DFT results

When zinc atoms randomly occupying copper lattice sites in Cu (space group No. 225) (c = 5.8/100 per lattice site) is calculated with PBEsol, the shortest distance from Zn to the nearest Zn is 2.59 Å, the shortest distance from Zn to the nearest Cu is 2.50 Å and the shortest distance from Cu to the nearest Cu is 2.49 Å.